## L12 TiZn3 (#221)
OFR2 results
density of states within about 0.4 eV of the Fermi level: 0.729 states/eV per atom

## tetragonal Mg2Ag2AsP (#129), periodic 2/2 multilayer
HSE results
volume: 18.4 Å³/atom

## tetragonal Zr4FeCo (#97)
EAM (force field) results
remark: doubtful: it relaxed to a cell whose proportions differ from the given one's by over 8%
volume: 18.1 Å³/atom

## monoclinic Ag2ScAlO4 (#13), periodic 2/2 multilayer
mBJ results
mean electron effective mass: 0.61 m_e